crystal & space group & case & functional & result \\
\hline
PtGaSi & F$\bar{4}$3m, No. 216 & wavelength: 633, thickness: 10 & DFT-PBEsol & C* 6; fraction of incident solar radiation absorbed by a flat surface 35 %; T$_{vis}$ (daylight, 10 nm thick film) 36 %; hyperbolic bandwidth 0.00 eV; reflectivity difference ΔR between polarisations at λ = 633 nm 0 points; spectrally averaged (400–700 nm) volume-normalised absorption of a small nanosphere in water 21.9 μm² per μm³ \\
InAlTe$_{3}$ & Cc, No. 9 & - & hybrid DFT (HSE06) & calculated E$_{g}$ 1.60 eV \\
HfZrBCl$_{2}$ & P3m1, No. 156 & - & r²SCAN+rVV10 & ρ 6.17 g cm⁻³; E$_{hull}$ (compound itself excluded from the hull) 1 meV per atom; cohesive energy 5.96 eV atom⁻¹; electronic DOS g(E$_{F}$) 0.21 per eV per atom \\
Pd$_{2}$BiSb & P$\bar{6}$m2, No. 187 & - & isotropic Eliashberg theory in PBEsol & T$_{c}$ (isotropic Migdal–Eliashberg) 0.7 K \\